DFT results

At the PBEsol on HSE06 geometries level, a Mn–H defect pair (Mn_Ga–H_i) in hexagonal GaN (charge 0, spin 5/2, about C3v symmetry, nucleus: Ga with 4 N at 1.90 to 1.96 Å, 3.28 Å from the atom with the most spin, mean of 6 alike) shows a C_Q(⁶⁹Ga) of -9.29 MHz and a net unpaired spin inside the atomic Voronoi polyhedron of 0.014 electrons. At the r²SCAN on HSE06 geometries level, Al on Ga's site next to Be on Ga's site in beta-Ga2O3 in C2/m (charge +1, spin 1, on the Ga site with 4 O at a mean 1.84 Å and the Ga site with 6 O at a mean 2.00 Å, about C1 symmetry, nucleus: Ga with 6 O at 1.92 to 2.16 Å, 2.16 Å from the atom with the most spin) shows a C_Q(⁶⁹Ga) of 24.7 MHz and a net unpaired spin inside the atomic Voronoi polyhedron of -0.007 electrons.